Q: What does transition-state theory with Eckart tunneling on r2SCAN-D4//ωB97X-D3(BJ) give for the gas-phase oxidative addition WCp2 + HF → WHCp2F (remark: the same calculation in ωB97M-V missed its lab check on rates; needs a change of spin, so may be far slower; may be far slower at low pressure; a path in another spin may be far faster; strong spin-orbit coupling is left out)?
A: The log₁₀ k_∞ at 100 °C (triplet PES, k_∞ in cm³ molec⁻¹ s⁻¹) is -18.3, the log₁₀ k_∞ at 200 °C (triplet PES, k_∞ in cm³ molec⁻¹ s⁻¹) is -17.1, the log₁₀ k_∞ at 300 °C (triplet PES, k_∞ in cm³ molec⁻¹ s⁻¹) is -16.3 and the log₁₀ k_∞ at 400 °C (triplet PES, k_∞ in cm³ molec⁻¹ s⁻¹) is -15.7.

Task: estimate the transition-state theory with Eckart tunneling on PBE0-D3(BJ)//ωB97X-D3(BJ) result for the gas-phase protolysis Pt(CH3)2(CO)2 + HI → Pt(CH3)I(CO)2 + CH4 (remark: the same calculation in ωB97M-V missed its lab check on rates).
Answer: log10 of the bimolecular rate constant in cm³/(molecule·s) at 100 °C (high-pressure limit) -20.1, log10 of the bimolecular rate constant in cm³/(molecule·s) at 200 °C (high-pressure limit) -18.8, log10 of the bimolecular rate constant in cm³/(molecule·s) at 300 °C (high-pressure limit) -17.8 and log10 of the bimolecular rate constant in cm³/(molecule·s) at 400 °C (high-pressure limit) -17.2

Task: estimate the transition-state theory with Eckart tunneling on r2SCAN-D4//ωB97X-D3(BJ) result for the reaction of MoF5 with SiH2Cl2 to form Mo(SiHCl2)F4 and HF in the gas phase (remark: not checked against measurements).
Answer: log10 of the bimolecular rate constant in cm³/(molecule·s) at 100 °C (high-pressure limit) -33.0, log10 of the bimolecular rate constant in cm³/(molecule·s) at 200 °C (high-pressure limit) -29.2, log10 of the bimolecular rate constant in cm³/(molecule·s) at 300 °C (high-pressure limit) -26.6 and log10 of the bimolecular rate constant in cm³/(molecule·s) at 400 °C (high-pressure limit) -24.8

Q: What does transition-state theory with Eckart tunneling on CCSD(T)//ωB97X-D3(BJ) give for the vapor-phase conversion of PtH(CH3)(CO)2 and BH3 into PtH2(CO)2 and BH2CH3 by exchange of ligands (remark: not checked against measurements; overstated, as the saddle lies below the reactants; its basis overbinds saddles with such heavy atoms, so the barrier is probably too low)?
A: The log10 of the bimolecular rate constant in cm³/(molecule·s) at 100 °C (high-pressure limit) is -14.4, the log10 of the bimolecular rate constant in cm³/(molecule·s) at 200 °C (high-pressure limit) is -14.2, the log10 of the bimolecular rate constant in cm³/(molecule·s) at 300 °C (high-pressure limit) is -14.0 and the log10 of the bimolecular rate constant in cm³/(molecule·s) at 400 °C (high-pressure limit) is -13.9.

Task: estimate the transition-state theory with Eckart tunneling on ωB97M-V//ωB97X-D3(BJ) result for the gas-phase protolysis Sc(Me-amd)Cp2 + CH3OH → Sc(CH3O)Cp2 + HMe-amd (HMe-amd: N,N'-dimethylacetamidine, Me-amd: N,N'-dimethylacetamidinate) (remark: this method missed its lab check on rates; overstated, as the saddle lies below the reactants).
Answer: log10 of the bimolecular rate constant in cm³/(molecule·s) at 100 °C (high-pressure limit) -14.7, log10 of the bimolecular rate constant in cm³/(molecule·s) at 200 °C (high-pressure limit) -14.9, log10 of the bimolecular rate constant in cm³/(molecule·s) at 300 °C (high-pressure limit) -15.0 and log10 of the bimolecular rate constant in cm³/(molecule·s) at 400 °C (high-pressure limit) -15.1

Task: estimate the transition-state theory with Eckart tunneling on PBE0-D3(BJ)//ωB97X-D3(BJ) result for the gas-phase reaction of Mo(C6H6)(CO)2 with H2O giving the oxidative-addition product MoH(C6H6)(OH)(CO)2 (remark: the same calculation in ωB97M-V missed its lab check on rates; may be far slower at low pressure).
Answer: log10 of the bimolecular rate constant in cm³/(molecule·s) at 100 °C (high-pressure limit) -17.3, log10 of the bimolecular rate constant in cm³/(molecule·s) at 200 °C (high-pressure limit) -16.5, log10 of the bimolecular rate constant in cm³/(molecule·s) at 300 °C (high-pressure limit) -15.9 and log10 of the bimolecular rate constant in cm³/(molecule·s) at 400 °C (high-pressure limit) -15.4

Task: estimate the transition-state theory with Eckart tunneling on PW6B95-D3(BJ)//ωB97X-D3(BJ) result for the gas-phase reaction VOCl3 + HI → VOCl2I + HCl (remark: the same calculation in ωB97M-V missed its lab check on rates).
Answer: log10 of the bimolecular rate constant in cm³/(molecule·s) at 100 °C (high-pressure limit) -22.0, log10 of the bimolecular rate constant in cm³/(molecule·s) at 200 °C (high-pressure limit) -20.1, log10 of the bimolecular rate constant in cm³/(molecule·s) at 300 °C (high-pressure limit) -18.8 and log10 of the bimolecular rate constant in cm³/(molecule·s) at 400 °C (high-pressure limit) -17.8

Task: estimate the transition-state theory with Eckart tunneling on r2SCAN-D4//ωB97X-D3(BJ) result for the gas-phase reaction Nb(N(CH3)2)5 + BH3 → NbH(N(CH3)2)4 + BH2N(CH3)2 (remark: not checked against measurements; in ωB97M-V at 300 °C it's limited by collisions, so only an upper bound; overstated, as the saddle lies below the reactants).
Answer: log10 of the bimolecular rate constant in cm³/(molecule·s) at 100 °C (high-pressure limit) -9.2, log10 of the bimolecular rate constant in cm³/(molecule·s) at 200 °C (high-pressure limit) -9.2, log10 of the bimolecular rate constant in cm³/(molecule·s) at 300 °C (high-pressure limit) -9.1 and log10 of the bimolecular rate constant in cm³/(molecule·s) at 400 °C (high-pressure limit) -9.1